DFT results

Formula, Symmetry, measured, Theory, Result
corundum-type In₂O₃, R3̄c, "optical gap = 3.7 eV (corundum (α)), density = 7.311 g/cm³ (hexagonal); In2O3 (Ia-3): optical gap = 3.7 eV", HSE, calculated smallest direct gap 2.78 eV; calculated band gap with SOC 2.78 eV; density 7.27 g/cm^3; formation energy ΔEcp relative to the most competing phases 26 meV/atom
Na₃Ti₂Si₂O₁₂P, Cc, -, HSE, calculated smallest direct gap 4.74 eV
Ga₂Ge₂O₇, C2/c, -, HSE, calculated smallest direct gap 4.71 eV; calculated band gap with SOC 4.71 eV
Ag2InGaS4, I-4, -, HSE, calculated smallest direct gap 1.85 eV; calculated band gap with SOC 1.84 eV; density 4.71 g/cm^3; formation energy ΔEcp relative to the most competing phases 0 meV/atom